Computed values

Calculations on gaseous TiCl4(OH2) (name: aquatetrachlorotitanium) with ωB97X-D3(BJ) yield a minimum center–ligand bond length r(Ti–Cl) of 2.171 angstrom, a longest Ti–Cl distance from the central atom to a ligand of 2.211 angstrom, an interatomic distance d(Ti-O) of 2.296 angstrom, a smallest Cl–Ti–Cl bond angle of 97 degrees, a widest Cl–Ti–Cl angle of 122 degrees and a smallest Cl–Ti–O bond angle of 80 degrees.

With PBE0-D3(BJ), we obtain for gaseous TiCl3(NHiPr) a shortest centre–ligand Ti–Cl bond length of 2.184 angstrom, a r_max(Ti–Cl), central atom to ligand of 2.200 angstrom, a d(Ti-N), centre to ligand of 1.823 angstrom, an IAO atomic charge at the Ti centre of 1.24 e and a q_Bader(Ti), central atom of 2.08 e.